DFT results

crystal; symmetry; system; theory; remark; result
MnP-type vanadium(II) sulfide; -; +1.6% strain along [100], no Poisson relaxation; DFT (LDA); -; DOS near EF (about ±0.2 eV) 0.965 states/eV per atom
PbZn2SnS4; Pmmm; -; DFT (PBEsol); -; DOS near EF (about ±0.2 eV) 0.202 states/eV per atom
Ti3MoSi4; Pm; biaxial ε∥ = -3%, (001) plane; DFT (r2SCAN); -; "DOS near EF (about ±0.2 eV) 0.529 states/eV per atom; elastic strain energy 27.34 meV atom⁻¹; ⟨σ∥⟩ (tension positive) -9.768 GPa"
CrRh3; Pm-3m; -2% biaxial strain in the (001) plane; DFT (PBEsol); -; "DOS near EF (about ±0.2 eV) 0.885 states/eV per atom; average Fermi velocity 5.014 10⁵ m/s; electron spin polarization in an energy window around EF 38.71 %; maximum spin magnetic moment on a single atom 1.593 Bohr magnetons; magnetocrystalline anisotropy energy E_MCA (positive favors an easy axis) 0.005 meV atom⁻¹; uniaxial magnetocrystalline anisotropy constant Ku (positive for easy axis) 0.059 MJ/m³"
MgCr2TaO6; R3; -; DFT (PBEsol); -; "DOS near EF (about ±0.2 eV) 0.209 states/eV per atom; electron spin polarization in an energy window around EF -78.00 %; maximum spin magnetic moment on a single atom 2.402 Bohr magnetons"
LiScRhPt; F-43m; -; hybrid DFT (HSE06); -; "DOS near EF (about ±0.2 eV) 0.248 states/eV per atom; average Fermi velocity 9.628 10⁵ m/s; isotropic shear modulus μ (Hill approximation) 47.84 GPa; Young's modulus (Voigt–Reuss–Hill average) 127.9 GPa; elastic constant C11 179.1 GPa; elastic constant C12 107.0 GPa"
MnNiS2; P-4m2; -; hybrid DFT (HSE06); -; "DOS near EF (about ±0.2 eV) 0.246 states/eV per atom; average Fermi velocity 6.512 10⁵ m/s"
Fe4Ni5; I4/m; -; DFT (r2SCAN); -; "DOS near EF (about ±0.2 eV) 0.869 states/eV per atom; electron spin polarization in an energy window around EF -66.53 %; maximum spin magnetic moment on a single atom 2.939 Bohr magnetons"
CoAgCuAl5; P3m1; -; hybrid DFT (HSE06); -; DOS near EF (about ±0.2 eV) 0.225 states/eV per atom
MgLi3; Pm-3m; -; MVS; -; DOS near EF (about ±0.2 eV) 0.408 states/eV per atom
ordered Ga0.25Al0.75As0.25Sb0.75; P3m1; biaxial ε∥ = -1%, (10-10) plane; r2SCAN-L; doubtful: the k-mesh, or the interpolation on it, may be too coarse; DOS near EF (about ±0.2 eV) 0.025 states/eV per atom
Nb4C3P; R-3m; -; DFT (PBEsol); -; "DOS near EF (about ±0.2 eV) 0.431 states/eV per atom; isotropic shear modulus μ (Hill approximation) 138.2 GPa; Young's modulus (Voigt–Reuss–Hill average) 353.7 GPa; elastic constant C11 475.4 GPa; elastic constant C12 140.5 GPa; elastic constant C13 189.3 GPa"
Fe2SiGe; P21; -; DFT (r2SCAN); -; "DOS near EF (about ±0.2 eV) 0.616 states/eV per atom; electron spin polarization in an energy window around EF -49.32 %; maximum spin magnetic moment on a single atom 1.541 Bohr magnetons"
UCo5Si3; P4/mmm; -; rev-vdW-DF2; -; "DOS near EF (about ±0.2 eV) 1.578 states/eV per atom; electron spin polarization in an energy window around EF 36.10 %; maximum spin magnetic moment on a single atom 1.523 Bohr magnetons"
V3Cr2; R-3m; -; DFT (r2SCAN); -; DOS near EF (about ±0.2 eV) 0.858 states/eV per atom
TiNb3CN3; P3m1; -; DFT (LDA); -; DOS near EF (about ±0.2 eV) 0.441 states/eV per atom